## HfCuAl5 [P4/mmm], neutral B interstitial, 28-atom cell
PBEsol results
average DOS within approximately ±0.4 eV of the Fermi level: 0.403 states/eV per atom

## purple plague (AuAl2) [Fm-3m], Ni_{Al}, 1/16 substitution
rSCAN results
average DOS within approximately ±0.4 eV of the Fermi level: 0.363 states/eV per atom

## CuInTe2 [R3m], neutral Te-on-In antisite, 28-atom cell
r2SCAN results
average DOS within approximately ±0.4 eV of the Fermi level: 0.255 states/eV per atom

## Ca3Zn8In3 [C2/m], Cd_{In} (8-fold site), 1/6 substitution
r2SCAN+D3(BJ) results
average DOS within approximately ±0.4 eV of the Fermi level: 0.354 states/eV per atom

## Ti5Mn4Ru [P4/mmm]
r2SCAN results
remark: doubtful
average DOS within approximately ±0.4 eV of the Fermi level: 0.798 states/eV per atom
DOS spin polarization near E_F: -63.14 %
largest local magnetic moment (spin contribution): 2.234 Bohr magnetons

## Y3PdZn3Ge2 [P31m], neutral V_{Y}, 54-atom supercell
PBEsol results
average DOS within approximately ±0.4 eV of the Fermi level: 0.433 states/eV per atom

## Cr3Se4 [P-1], neutral V_{Se} (4-fold site), 28-atom supercell
MS0 results
average DOS within approximately ±0.4 eV of the Fermi level: 0.307 states/eV per atom
total spin moment per cell: 0.021 Bohr magnetons
largest local magnetic moment (spin contribution): 3.457 Bohr magnetons

## La2AuGa7 [P-4m2], neutral La interstitial, 30-atom cell
r2SCAN results
average DOS within approximately ±0.4 eV of the Fermi level: 0.338 states/eV per atom

## TiIr2RhAl4 [R-3m], Ga_{Al} (8-fold site), 1/16 substitution
r2SCAN results
remark: not the ground state
average DOS within approximately ±0.4 eV of the Fermi level: 0.448 states/eV per atom
DOS spin polarization near E_F: 56.76 %
total spin moment per cell: 7.181 Bohr magnetons
largest local magnetic moment (spin contribution): 1.179 Bohr magnetons

## SrMgPt2Zn [I-4m2], neutral Zn-on-Pt antisite, 25-atom cell
PBEsol results
average DOS within approximately ±0.4 eV of the Fermi level: 0.384 states/eV per atom

## La2Pd4ZnAl3 [C222], Ge_{Al} (4-fold site), 1/9 substitution
r2SCAN results
average DOS within approximately ±0.4 eV of the Fermi level: 0.602 states/eV per atom

## Sn7Ge4Si [P3m1], neutral V_{Sn} (site 7 of 7), 36-atom supercell
PBEsol results
average DOS within approximately ±0.4 eV of the Fermi level: 0.304 states/eV per atom

## HfNi2Si2 [I4/mmm], Na substituting for Hf, 1 in 5
HSE06 results
average DOS within approximately ±0.4 eV of the Fermi level: 0.360 states/eV per atom

## Ca3RhZn3 [P-1]
r2SCAN+SOC results
average DOS within approximately ±0.4 eV of the Fermi level: 0.565 states/eV per atom

## A15 Mo3Si [Pm-3n]
WC results
average DOS within approximately ±0.4 eV of the Fermi level: 0.458 states/eV per atom

## Nb2IrCo3 [P63/mmc]
r2SCAN results
average DOS within approximately ±0.4 eV of the Fermi level: 1.242 states/eV per atom

## CaTl3 [Pm-3m], neutral B_{i}, 32-atom supercell
PBEsol results
average DOS within approximately ±0.4 eV of the Fermi level: 0.533 states/eV per atom

## Sr2CoCuP2 [P-6m2], neutral Sr vacancy, 24-atom cell
HSE12s results
average DOS within approximately ±0.4 eV of the Fermi level: 0.176 states/eV per atom
DOS spin polarization near E_F: 18.39 %
largest local magnetic moment (spin contribution): 1.849 Bohr magnetons

## Ca2PdZn7 [C222], Y_{Ca}, 1/6 substitution
SOGGA results
remark: doubtful
average DOS within approximately ±0.4 eV of the Fermi level: 0.419 states/eV per atom

## B2 IrAl, Ge_{Ir}, 1/16 substitution
r2SCAN results
average DOS within approximately ±0.4 eV of the Fermi level: 0.236 states/eV per atom

## Hf4ZrTiN6 [P-1], Cl_{N} (next to 6 Hf), 1/12 substitution
PBEsol results
average DOS within approximately ±0.4 eV of the Fermi level: 0.346 states/eV per atom

## hP12-WB2 [P63/mmc], Ga substituting for B (site 2 of 3), 1 in 32
vdW-DF3-opt1 results
average DOS within approximately ±0.4 eV of the Fermi level: 0.285 states/eV per atom

## HfMoS2TeSe [Imm2]
LDA results
average DOS within approximately ±0.4 eV of the Fermi level: 0.571 states/eV per atom

## A15 Nb3Al, Ir_{Nb}, 1/24 substitution
r2SCAN results
average DOS within approximately ±0.4 eV of the Fermi level: 1.059 states/eV per atom